Simulation summary

- ordered AlP₀.₅As₀.₅ (P3m1), +1.5% biaxial strain in the (0001) plane: r2SCAN relative change in the (0001) interplanar spacing -0.721 %
- TiTa (Cmmm), on the lattice of TiW: PET-OMat-S (machine-learned potential) (remark: without LO-TO splitting) highest optical phonon frequency at Γ 187 cm-1
- lead ferrotantalate (Pb₂FeTaO₆) (P4/mmm), +2% biaxial strain in the (100) plane, other dimensions held: PBE calculated band gap 0.00 eV
- ordered Al₀.₅In₀.₅N (R3̄m): PBEsol (remark: doubtful) orientationally averaged effective hole mass (harmonic average) 0.693 m_0
- CoNi₃Si₈ (R3̄m): SCAN DOS within ~0.4 eV of EF 0.185 states/eV per atom
- KScZr₂O₆ (Amm2): PBE calculated direct band gap 3.664 eV
- In₂GaPAs₂ (Cm): PBEsol (remark: doubtful: the gap is so narrow that the bands may be crossed or inverted) calculated band gap 0.11 eV
- tetragonal perovskite potassium metaniobate: WC calculated direct band gap 2.406 eV